DFT results

Formula & Case & Theory & Remark & Reaction energy per molecule relative to the uncoated surface and gas-phase molecules (negative = favorable) [eV] & SAM formation energy per area vs the unfunctionalized surface and gas-phase precursor (favorable when negative) [eV/nm²] \\
\hline
clean Cu(111) & ordered monolayer of the amine C6H7N (R-NH2 → RNH2*, R = phenyl), 5.21 molecules per nm², 2 per cell & rev-vdW-DF2 & not checked against measurements; not every molecule is bonded to the surface & -0.67 & -3.5 \\